Computed values

- NMe3 adsorbed on Si(100)-(2×1), with one Cl on each dimer atom, coverage 0.85 per nm², intact: r2SCAN+rVV10 minimum nonbonded N(ads)···Cl(surf) distance 3.09 angstrom